bare Ru(0001), reaction Ru(tmm)(CO)3 → Ru(tmm)(CO)3* (between the inhibitors; Ru(tmm)(CO)3 = tricarbonyl(trimethylenemethane)ruthenium) at a full inhibitor layer of trimethylamine (bound by NMe3 → C3H8N* + ½ H2; 3.2 per nm²), less one molecule per cell,, 1.57 nm² cell, gas at 10 Pa; transition-state theory on rev-vdW-DF2//r2SCAN+rVV10 (remark: not checked against measurements; from a constrained structure, not a true saddle; other bonds change too; the top may be a constrained point on the way into the layer; with estimated vibrations); common logarithm of the net per-site reaction rate in s⁻¹ at 150 °C, competition from other reactions ignored: 1.9; common logarithm of the net per-site reaction rate in s⁻¹ at 250 °C, competition from other reactions ignored: 1.3; common logarithm of the net per-site reaction rate in s⁻¹ at 350 °C, competition from other reactions ignored: 1.0
clean W(110), reaction Hf(NEtMe)4 → C12H31HfN4* + H* (by C-H scission; Hf(NEtMe)4 = tetrakis(ethylmethylamido)hafnium) at a full inhibitor layer of butylphosphonic acid (bound by BuPO3H2 → PC4H10O3* + ½ H2; 5.4 per nm²), 1.48 nm² surface unit cell, gas-phase pressure of 10 Pa; transition-state theory on r2SCAN+rVV10 (remark: not checked against measurements; from a constrained structure, not a true saddle; the final products' energy is unknown; with estimated vibrations); common logarithm of the net per-site reaction rate in s⁻¹ at 150 °C, competition from other reactions ignored: -89.0; common logarithm of the net per-site reaction rate in s⁻¹ at 250 °C, competition from other reactions ignored: -73.4; common logarithm of the net per-site reaction rate in s⁻¹ at 350 °C, competition from other reactions ignored: -62.8
amorphous Ta2O5 with 4.7 OH per nm², reaction [C2H5O]* + Ru(EtCp)2 → EtCp* + [C2H5O]Ru(EtCp) (Ru(EtCp)2 = bis(ethylcyclopentadienyl)ruthenium) at a full inhibitor layer of ethanol (bound by EtOH + OH* → C2H5O* + H2O; 4.7 per nm²), less one molecule per cell,, 1.27 nm² cell, gas at 10 Pa; transition-state theory on r2SCAN+rVV10 (remark: not checked against measurements; no saddle was found; one patch of a glass that a learned potential made; the products lie above the transition state; the slab has a lower form; with estimated vibrations); common logarithm of the net per-site reaction rate in s⁻¹ at 150 °C, competition from other reactions ignored: -26.7; common logarithm of the net per-site reaction rate in s⁻¹ at 250 °C, competition from other reactions ignored: -20.9; common logarithm of the net per-site reaction rate in s⁻¹ at 350 °C, competition from other reactions ignored: -17.0
amorphous SiO2 surface bearing 4.1 OH groups per nm², reaction O-H* + HfCp(NMe2)3 → O-Hf(C5H5)(NMe2)2* + HNMe2 (HfCp(NMe2)3 = (cyclopentadienyl)tris(dimethylamido)hafnium) at a full inhibitor layer of butylphosphonic acid (bound by BuPO3H2 + OH* → PC4H10O3* + H2O; 3.4 per nm²), less one molecule per cell,, 1.45 nm² surface unit cell, gas-phase pressure of 10 Pa; transition-state theory on optB88-vdW//r2SCAN+rVV10 (remark: not checked against measurements; a spectator ligand has slipped on or left its metal; one patch of a glass that a learned potential made; the slab has a lower form; with estimated vibrations); common logarithm of the net per-site reaction rate in s⁻¹ at 150 °C, competition from other reactions ignored: -3.7; common logarithm of the net per-site reaction rate in s⁻¹ at 250 °C, competition from other reactions ignored: -3.5; common logarithm of the net per-site reaction rate in s⁻¹ at 350 °C, competition from other reactions ignored: -3.7
TiN (100), bare, reaction MoF6 → MoF6* (between the inhibitors) at a full inhibitor layer of ethanol (bound by EtOH → C2H5O* + ½ H2; 6.7 per nm²), 1.78 nm² surface unit cell, gas-phase pressure of 10 Pa; transition-state theory on optB88-vdW//r2SCAN+rVV10 (remark: not checked against measurements; each molecule is taken to wait as the bound ion; from a constrained structure, not a true saddle; its electronic state is in doubt; the adsorbed precursor is ionized, so this holds only at about one per cell; the product can fall back, so it assumes a further step that takes 1 s; the top may be a constrained point on the way into the layer; with estimated vibrations); common logarithm of the net per-site reaction rate in s⁻¹ at 250 °C, competition from other reactions ignored: 0.4; common logarithm of the net per-site reaction rate in s⁻¹ at 400 °C, competition from other reactions ignored: -0.6; common logarithm of the net per-site reaction rate in s⁻¹ at 550 °C, competition from other reactions ignored: -2.9
amorphous HfO2 with 6.7 OH per nm², reaction [C4H9O3P]H* + Hf(MeCp)2Me(OMe) → [C4H9O3P]Hf(MeCp)2(OMe)* + CH4 (Hf(MeCp)2Me(OMe) = methoxo(methyl)bis(methylcyclopentadienyl)hafnium) at a full inhibitor layer of butylphosphonic acid (bound by BuPO3H2 + OH* → PC4H10O3* + H2O; 3.3 per nm²), less one molecule per cell,, 1.19 nm² cell, gas at 10 Pa; transition-state theory on optB88-vdW//r2SCAN+rVV10 (remark: not checked against measurements; an unconfirmed saddle; one patch of a glass that a learned potential made; with estimated vibrations); common logarithm of the net per-site reaction rate in s⁻¹ at 150 °C, competition from other reactions ignored: 0.7; common logarithm of the net per-site reaction rate in s⁻¹ at 250 °C, competition from other reactions ignored: 1.8; common logarithm of the net per-site reaction rate in s⁻¹ at 350 °C, competition from other reactions ignored: 1.3
clean Cu(111), reaction [C2H5O]* + Hf(NEtMe)4 → NEtMe* + [C2H5O]Hf(NEtMe)3 (Hf(NEtMe)4 = tetrakis(ethylmethylamido)hafnium) at a full inhibitor layer of ethanol (bound by EtOH → C2H5O* + ½ H2; 4.7 per nm²), less one molecule per cell,, 1.48 nm² surface unit cell, gas-phase pressure of 10 Pa; transition-state theory on r2SCAN+rVV10 (remark: not checked against measurements; with estimated vibrations); common logarithm of the net per-site reaction rate in s⁻¹ at 150 °C, competition from other reactions ignored: -6.4; common logarithm of the net per-site reaction rate in s⁻¹ at 250 °C, competition from other reactions ignored: -6.0; common logarithm of the net per-site reaction rate in s⁻¹ at 350 °C, competition from other reactions ignored: -5.7
a-Si3N4 with an areal density of 4.3 per nm² for NH2 and 4.3 per nm² for NH, reaction N-H* + HfCl4 → N-HfCl3* + HCl at a full inhibitor layer of acetylacetone (enol) (bound by Hacac + NH2* → C5H7O2* + NH3; 3.4 per nm²), less one molecule per cell,, 1.16 nm² surface unit cell, gas-phase pressure of 10 Pa; transition-state theory on ωB97M-V//r2SCAN+rVV10 (remark: not checked against measurements; from a constrained structure, not a true saddle; its edge-sharing tetrahedra may be unusually reactive; one patch of a glass that a learned potential made; the separated products may be too high; the slab has a lower form; with estimated vibrations); common logarithm of the net per-site reaction rate in s⁻¹ at 150 °C, competition from other reactions ignored: -4.9; common logarithm of the net per-site reaction rate in s⁻¹ at 250 °C, competition from other reactions ignored: -1.0; common logarithm of the net per-site reaction rate in s⁻¹ at 350 °C, competition from other reactions ignored: -0.1
Cu2O(100) with 5.6 bridging OH per nm² (a model of copper's native oxide), reaction Ru(dmpd)2 → C14H21Ru* + H* (by C-H scission; Ru(dmpd)2 = bis(2,4-dimethylpentadienyl)ruthenium), 1.43 nm² cell, gas at 10 Pa; transition-state theory on r2SCAN+rVV10 (remark: this method missed its lab check on sticking probabilities; a by-product's leaving isn't counted; the product can fall back, so it assumes a further step that takes 1 s; with estimated vibrations); common logarithm of the net per-site reaction rate in s⁻¹ at 150 °C, competition from other reactions ignored: -16.9; common logarithm of the net per-site reaction rate in s⁻¹ at 250 °C, competition from other reactions ignored: -16.3; common logarithm of the net per-site reaction rate in s⁻¹ at 350 °C, competition from other reactions ignored: -15.9; common logarithm of the net per-site reaction rate in s⁻¹ at 450 °C, competition from other reactions ignored: -15.6
amorphous Al2O3 surface bearing 7.2 OH groups per nm², reaction Ru(C6H6)(chd) → Ru(C6H6)* + chd (with further changes of bonds; Ru(C6H6)(chd) = (benzene)(1,3-cyclohexadiene)ruthenium), 1.11 nm² surface unit cell, gas-phase pressure of 10 Pa; transition-state theory on ωB97M-V//r2SCAN+rVV10 (remark: r2SCAN+rVV10 missed its lab check on sticking probabilities; a lower path may exist; crowded by its periodic images; includes a surface proton's move; one patch of a glass that a learned potential made; other bonds change too; the slab has a lower form; with estimated vibrations); common logarithm of the net per-site reaction rate in s⁻¹ at 150 °C, competition from other reactions ignored: -19.1; common logarithm of the net per-site reaction rate in s⁻¹ at 250 °C, competition from other reactions ignored: -15.9; common logarithm of the net per-site reaction rate in s⁻¹ at 350 °C, competition from other reactions ignored: -13.7; common logarithm of the net per-site reaction rate in s⁻¹ at 450 °C, competition from other reactions ignored: -12.2
amorphous TiO2 surface bearing 4.1 OH groups per nm², reaction [C2H3O2]* + HfCl4 → Cl* + [C2H3O2]HfCl3* at a full inhibitor layer of acetic acid (bound by AcOH + OH* → C2H3O2* + H2O; 4.1 per nm²), less one molecule per cell,, 1.46 nm² surface unit cell, gas-phase pressure of 10 Pa; transition-state theory on rev-vdW-DF2//r2SCAN+rVV10 (remark: not checked against measurements; one patch of a glass that a learned potential made; the product can fall back, so it assumes a further step that takes 1 s; with estimated vibrations); common logarithm of the net per-site reaction rate in s⁻¹ at 150 °C, competition from other reactions ignored: 1.1; common logarithm of the net per-site reaction rate in s⁻¹ at 250 °C, competition from other reactions ignored: -1.4; common logarithm of the net per-site reaction rate in s⁻¹ at 350 °C, competition from other reactions ignored: -3.4